First-principles data

## GaIn2N3(100) (space group I-4m2), t_film = 3.4 Å
DFT-PBE results
electron affinity: 4.3 eV

## rock salt aluminum nitride(110), t_film = 15.7 Å
DFT-HSE06 results
electron affinity: 3.0 eV
expt.: AlN (phase not stated): electron affinity 1.9 eV (clean surface, approximate)